DFT (PBEsol) predicts that Mg2La2Li2Si3Ge in C2 has an elastic Debye temperature of 375.4 K.